First-principles data

r²SCAN gives a Fe substitutional on Zn (Fe_{Zn}) in GaInO4Zn in R3m, rhombohedral (ordered configuration, +1 charge state, 5 unpaired spins) a Fe off-site displacement Δr of 0.04 angstrom.